{"compound": "Cl7TcW", "space_group": "#12", "method": "r2SCAN+U+rVV10", "atomic volume [A^3/atom]": 24.2}